Simulation summary

Crystal  System  Functional  Remark  ¹⁷O C_Q [MHz]
amorphous InGaZnO4 of low density (4.75 g/cm³)  O atom (bonded to 2 In and 1 Ga; 2.84 Å from the defect) at an O vacancy holding one H (charge -1; as H on metal; the missing O was bonded to 2 Ga and 1 Zn; nearest metals Zn at 1.7 Å, Ga at 1.7 Å, Ga at 2.9 Å, Ga at 3.5 Å and In at 3.8 Å)  LAK on r²SCAN geometries  such values missed their lab check; a learned potential made the glass; metals trap two of the electrons, and in HSE06 such forms are almost never as stable as charge +1  5.17